DFT-r2SCAN predicts that Sr3Ta2O8 (R-3m) has a crystal density of 6.078 g/cc, a mean distance to the closest neighbouring atom of 1.993 Å, a lattice parameter a of 5.949 Å, a c-axis length of 20.13 Å and an average of the 4 shortest interatomic distances from the Ta site of 1.853 Å.
DFT-r2SCAN predicts that Au1 W3 (Pm-3n, #223) has a crystal density of 19.38 g/cc, a mean distance to the closest neighbouring atom of 2.596 Å, a lattice parameter a of 5.043 Å and an average of the 14 shortest interatomic distances from the W site of 2.930 Å.
DFT-r2SCAN gives N5 O1 Ta6 (I4/mmm, #139) a crystal density of 12.87 g/cc, a mean distance to the closest neighbouring atom of 2.089 Å, a lattice parameter a of 6.052 Å, a c-axis length of 8.252 Å and an average of the 4 shortest interatomic distances from the Ta site of 2.114 Å.
DFT-r2SCAN gives Fe1 In12 (Im-3, #204) a crystal density of 7.469 g/cc, a mean distance to the closest neighbouring atom of 3.074 Å, a lattice parameter a of 8.606 Å and an average of the 11 shortest interatomic distances from the In site of 3.212 Å.
DFT-PBEsol predicts that ordered Ag2In0.5Ga2.5 (Cm, #8) has a crystal density of 7.852 g/cc, a mean distance to the closest neighbouring atom of 2.689 Å, a lattice parameter a of 12.78 Å, a unit-cell parameter b of 4.461 Å, a c-axis length of 7.617 Å and an interaxial angle β in the conventional cell of 119.3 °.
DFT-r2SCAN gives ordered Li0.5Na0.5TaSe3 (Amm2, #38) a crystal density of 4.174 g/cc, a mean distance to the closest neighbouring atom of 2.468 Å, a lattice parameter a of 8.038 Å, a unit-cell parameter b of 7.410 Å, a c-axis length of 11.56 Å and an avg. 1NN shell distance (Se site) of 2.542 Å.
DFT-PBEsol gives Pt7Pd2 (P-62m) a crystal density of 19.33 g/cc, a mean distance to the closest neighbouring atom of 2.656 Å, a lattice parameter a of 7.634 Å, a c-axis length of 2.687 Å and an avg. 1NN shell distance (Pt site) of 2.793 Å.
DFT-r2SCAN predicts that Ca1 Pd3 Si2 (P6/mmm, #191) has a crystal density of 6.736 g/cc, a mean distance to the closest neighbouring atom of 2.606 Å, a lattice parameter a of 5.614 Å, a c-axis length of 3.753 Å and an average of the 8 shortest interatomic distances from the Pd site of 2.643 Å.
DFT-PBEsol gives Sn4Zr4CN (C2/m) a crystal density of 7.589 g/cc, a mean distance to the closest neighbouring atom of 2.652 Å, a lattice parameter a of 21.39 Å, a unit-cell parameter b of 3.265 Å, a c-axis length of 5.618 Å and an interaxial angle β in the conventional cell of 105.0 °.
DFT-PBEsol predicts that YGaH4F2 (I4/mmm) has a crystal density of 2.758 g/cc, a mean distance to the closest neighbouring atom of 1.827 Å, a lattice parameter a of 5.391 Å, a c-axis length of 8.314 Å and an average of the 6 shortest interatomic distances from the Y site of 2.120 Å.
DFT-r2SCAN predicts that Ga4 In3 Pt1 Sr2 (P-4m2, #115) has a crystal density of 7.066 g/cc, a mean distance to the closest neighbouring atom of 2.851 Å, a lattice parameter a of 4.570 Å, a c-axis length of 11.18 Å and an avg. 1NN shell distance (In site) of 2.719 Å.
DFT-r2SCAN gives Hg2 Pb2 Se5 Sn1 (R3m, #160) a crystal density of 8.305 g/cc, a mean distance to the closest neighbouring atom of 2.954 Å, a lattice parameter a of 4.233 Å, a c-axis length of 51.39 Å and an average of the 6 shortest interatomic distances from the Se site of 2.986 Å.
DFT-r2SCAN gives ordered CdGeP0.5As0.5Bi (P1, #1) (P1 atomic arrangement with 50% mixed pairs) a crystal density of 6.435 g/cc, a mean distance to the closest neighbouring atom of 2.527 Å, a lattice parameter a of 7.305 Å, a unit-cell parameter b of 7.491 Å and a c-axis length of 8.826 Å.
DFT-PBEsol gives Co1 Sn4 (Ccce, #68) a crystal density of 8.201 g/cc, a mean distance to the closest neighbouring atom of 2.654 Å, a lattice parameter a of 6.182 Å, a unit-cell parameter b of 11.45 Å, a c-axis length of 6.110 Å and an average of the 8 shortest interatomic distances from the Co site of 2.662 Å.
DFT-r2SCAN predicts that Hf1 Ir1 Si1 (P-62m, #189) has a crystal density of 14.13 g/cc, a mean distance to the closest neighbouring atom of 2.557 Å, a lattice parameter a of 6.414 Å, a c-axis length of 3.945 Å and an average of the 15 shortest interatomic distances from the Hf site of 3.004 Å.
DFT-r2SCAN gives Cu4I3Cl (P-43m) (-0.5% biaxial strain in the (001) plane) a crystal density of 5.535 g/cc, a mean distance to the closest neighbouring atom of 2.467 Å, a minimum first-shell distance around Cl of 2.394 Å, a longest Cl–neighbour distance in the first coordination sphere of 2.394 Å and an out-of-plane strain normal to (001) of 0.787 %.